Simulation summary

monoclinic In2TiF6 in C2/m, No. 12 | PBEsol | bulk modulus: 16 GPa
Sc4N3 in Pm-3m | PET-MAD-S 1.6 (machine-learned potential) (remark: without LO-TO splitting) | highest zone-center phonon: 484 cm-1
tetragonal MgLa2Al in P4/mmm, No. 123 | PBEsol | theoretical band gap: 0.0 eV
CaF2-type NiSi2, (110) in-plane biaxial strain of +1.5% | r2SCAN | density: 4.800 g/cm³ | mean distance to the nearest neighbour: 2.336 Å | shortest distance from Si to its first shell of neighbours: 2.336 Å | longest distance from Si to its first shell of neighbours: 2.356 Å | strain normal to the (110) plane: -1.122 % [experiment: unstrained NiSi2 (cubic, Fm-3m): density = 4.803 g/cm³]